Simulation summary

formula, symmetry, case, theory, average nearest-neighbor distance ⟨d_NN⟩ [Å], extent of the slab's atomic coordinates along the surface normal [Å], smallest interatomic separation [Å]
tetragonal Cu₂Al, I4₁/amd, "(001) facet, 16.7 Å film", r2SCAN, 2.557, 14.83, 2.541
tetragonal ZnTe, P4₂/mnm, "(100) facet, 7.4 Å film", HSE06, 2.660, 3.709, 2.660